First-principles data

When the Au2Zn2In (100) surface (P4/mbm) (film 3.9 angstroms in thickness) is calculated with DFT-r2SCAN, the density of electronic states g(E) within roughly 0.2 eV on either side of the Fermi level is 0.335 states/eV per atom.
When the (101) surface of La4PdNi (P4/mcc) (4.7 Å film) is calculated with DFT-PBEsol, the density of electronic states g(E) within roughly 0.2 eV on either side of the Fermi level is 1.419 states/eV per atom.
We ran DFT-PBEsol on the (10-10) surface of LaY2ScIn4 (R-3m) (7.6 Å film) and found that its density of electronic states g(E) within roughly 0.2 eV on either side of the Fermi level is 0.785 states/eV per atom.
We ran DFT-PBEsol on the MgHfZn (100) surface (P4/nmm) (film 8.0 angstroms in thickness) and found that its density of electronic states g(E) within roughly 0.2 eV on either side of the Fermi level is 0.716 states/eV per atom.
When the Zr2Rh2Ag (100) surface (P4/mbm) (film 7.5 angstroms in thickness) is calculated with DFT-PBEsol (remark: doubtful), the density of electronic states g(E) within roughly 0.2 eV on either side of the Fermi level is 0.908 states/eV per atom.
When the BaPdAgZn (11-20) surface (R3m) (film 6.7 angstroms in thickness) is calculated with rev-vdW-DF2, the density of electronic states g(E) within roughly 0.2 eV on either side of the Fermi level is 0.384 states/eV per atom.
When the (100) surface of Hf4TiC5 (I4/m) (7.2 Å film) is calculated with DFT-r2SCAN, the density of electronic states g(E) within roughly 0.2 eV on either side of the Fermi level is 0.101 states/eV per atom.
When a (001) film of Au4Ag3In2 (about 8 Å thick (on the ordered crystal's own axes), with Cu for the outermost Ag) is calculated with DFT-PBEsol, the density of electronic states g(E) within roughly 0.2 eV on either side of the Fermi level is 0.310 states/eV per atom.